{"compound": "LuZrGe", "space_group": "No. 129", "system": "on the lattice of ScZrGe", "method": "r2SCAN", "resistivity from phonons at 300 K (in the basal plane) [μΩ cm]": 34.97, "resistivity from phonons at 300 K (along c) [μΩ cm]": 78.01, "electron-phonon coupling constant λ": 0.410, "electrons' mean free path at 300 K [nm]": 4.759}
{"compound": "SnGe", "space_group": "No. 164", "system": "at 1 GPa", "method": "r2SCAN+SOC", "computed band gap [eV]": 0.00}